Computed values

Crystal	Case	Functional	Minimum Nb–F bond length [angstrom]	Longest bonded Nb–F distance [angstrom]	Nb–O distance (terminal oxo) [angstrom]	Smallest Nb–O bond length to a hydroxido ligand [angstrom]	Maximum Nb–OH bond distance [angstrom]
aqueous [NbOF2(OH)3]²⁻	octahedral, singlet	B3LYP-D4/C-PCM with no outer waters	2.025	2.132	1.768	2.018	2.025